Simulation summary

## RbTl5Br6 [C2/m, monoclinic]
r2SCAN+SOC results
valence-band spin-splitting energy: 0.00 meV
valence-band spin-splitting coefficient α: 0.00 eV Å
conduction-electron spin splitting: 0.00 meV
CB spin-splitting coefficient α: 0.00 eV Å

## C13H19NO4 [P21]
r2SCAN+rVV10 results
shortest H–O bond length: 0.97 Å
shortest C–H bond length: 1.08 Å
closest C–C contact distance: 1.39 Å
shortest C–N bond length: 1.45 Å

## Ba2GaMoO6 [I4/mmm, tetragonal]
HSE06 hybrid DFT results
highest Mo on-site moment magnitude within atom-centered spheres: 0.50 Bohr magnetons

## BaCa2LaAu4 [R-3m, rhombohedral]
r2SCAN meta-GGA results
imaginary part of the interband dielectric function at 3 eV: 6.5
imaginary part of the interband dielectric function at 5 eV: 6.1

## Cr5B2P [I4/mcm, tetragonal]
r2SCAN meta-GGA results
ρλ figure of merit along the worst transport axis: 15.9 ×10⁻¹⁶ Ω m²
charge-current spin polarization P_j: -20 %

## CeEr3S6 [P21/m, monoclinic]
r2SCAN shifted to the HSE06 gap results
remark: 4f levels left out
calculated blueshift of the absorption onset from the bandgap: 0.06 eV
direct absorption onset at α = 10 μm⁻¹: 4.01 eV
direct absorption coefficient at 589 nm: 0.96 per μm
maximum theoretical PV efficiency for a 0.5-micrometer-thick absorber (direct absorption only): 16.5 %

## Y2RhSb [P21/m, monoclinic]
r2SCAN meta-GGA results
average Bader charge of Y: 1.65 e
average Bader charge of Rh: -1.84 e
average Bader charge of Sb: -1.46 e

## Li3AgTh2Te6 [C2/m, monoclinic]
r2SCAN+rVV10 results
heat of formation: -1.13 eV per atom

## Fe4Rh2GaSi [P-4m2]
r2SCAN meta-GGA results
imaginary part of the interband dielectric function at 0.5 eV: 38
imaginary part of the interband dielectric function at 0.75 eV: 19
imaginary part of the interband dielectric function at 1 eV: 18
imaginary part of the interband dielectric function at 1.25 eV: 17
imaginary part of the interband dielectric function at 1.5 eV: 29
imaginary part of the interband dielectric function at 2 eV: 24

## Bi2Te3 [R-3c, rhombohedral]
r2SCAN+rVV10 results
effective mass of electrons: 0.18 m_e
experiment: Bi2Te3 (tetradymite, R-3m): electron mass = 0.58 m_e (density-of-states)

## MnPd5Sn [P4/mmm, tetragonal]
r2SCAN meta-GGA results
imaginary part of the interband dielectric function at 3 eV: 11
imaginary part of the interband dielectric function at 5 eV: 5.4

## monoclinic Cu2SiS3
r2SCAN meta-GGA results
bulk/shear modulus ratio: 2.24
longitudinal wave velocity: 5.95 km s⁻¹
shear-wave speed c_s: 3.14 km s⁻¹
average sound speed v_avg: 3.52 km s⁻¹
Debye temp.: 404 K
minimum lattice thermal conductivity κ_min: 1.0 W/(m K)

## C8H10O4 [P-1, triclinic]
r2SCAN+rVV10 shifted to the HSE06 gap results
calculated blueshift of the absorption onset from the bandgap: 0.06 eV
direct absorption onset at α = 10 μm⁻¹: 3.37 eV
direct absorption coefficient at 589 nm: 0.00 per μm
maximum theoretical PV efficiency for a 0.5-micrometer-thick absorber (direct absorption only): 1.9 %

## AgHf(BO3)2 [C2/c]
HSE06 hybrid DFT results
calculated direct band gap: 1.89 eV
calculated energy gap including spin-orbit interaction: 1.81 eV

## La2AuSi2 [C2/m, monoclinic]
r2SCAN meta-GGA results
occupation n_5d per La atom: 2.2
lanthanum 5d band centre (filled states only, Fermi level at zero): -2.27 eV
occupation n_4f per La atom: 0.2
lanthanum 4f band centre (filled states only, Fermi level at zero): -1.88 eV
occupation n_5d per Au atom: 9.5
gold 5d band centre (filled states only, Fermi level at zero): -5.48 eV

## Cs3KCu2F9 [P-3m1, trigonal]
r2SCAN shifted to the HSE06 gap results
RI (long-wavelength limit): 2.37
high-frequency relative permittivity: 5.61
refractive index at a wavelength of 589 nm: 1.69
static electronic birefringence: 1.541
refractive-index anisotropy at 589 nm: 1.391
direct absorption onset at α = 1 μm⁻¹: 0.92 eV

## Mg2AgGe2 [P4/mbm]
r2SCAN meta-GGA results
closest Ge–Ge contact distance: 2.49 Å
shortest Ag–Ge bond length: 2.72 Å
shortest Mg–Ge bond length: 2.78 Å

## ordered NaTa0.5Nb0.5Te2 [P-6m2, hexagonal]
r2SCAN+rVV10 shifted to the HSE06 gap results
calculated blueshift of the absorption onset from the bandgap: 0.35 eV
direct absorption onset at α = 10 μm⁻¹: 1.43 eV
direct absorption coefficient at 589 nm: 29 per μm
maximum theoretical PV efficiency for a 0.5-micrometer-thick absorber (direct absorption only): 18.9 %

## ThIrGa [P-62m, hexagonal]
r2SCAN meta-GGA results
Drude plasma frequency: 3.13 eV
RMS Fermi velocity: 3.71 ×10⁵ m/s
interconnect figure of merit ρλ: 19.2 ×10⁻¹⁶ Ω m²
lowest plasma frequency ω_p: 2.89 eV
plasma frequency along the direction where it is highest: 3.56 eV
resistivity scaling figure of merit ρλ for the best axis: 14.5 ×10⁻¹⁶ Ω m²

## Au2GaAl6 [Immm, orthorhombic]
r2SCAN meta-GGA results
shortest Au–Al bond length: 2.58 Å
shortest Ga–Al bond length: 2.61 Å

## Cu2As2Se5 [C2/m, monoclinic]
r2SCAN+rVV10 results
reflectance at 450 nm: 29 %
reflectance at 550 nm: 32 %
reflectance at 633 nm: 36 %
reflectance at 650 nm: 35 %

## C4H6AuClN2 [P-1]
r2SCAN+rVV10 results
occupation n_1s per H atom: 0.7
centroid of the occupied H 1s PDOS (E_VBM = 0): -6.83 eV
occupation n_3p per Cl atom: 5.6
centroid of the occupied Cl 3p PDOS (E_VBM = 0): -2.57 eV

## Y7O6F9 [C2]
r2SCAN meta-GGA results
E_above_hull: 13 meV per atom
E_coh per atom: 6.70 eV per atom
calculated density: 5.10 g/cm³

## RaGa2Po4 [I422, tetragonal]
r2SCAN+rVV10 shifted to the HSE06 gap results
refractive index at 589 nm (E ⊥ c): 3.84
index of refraction for c-polarized light (589 nm): 4.70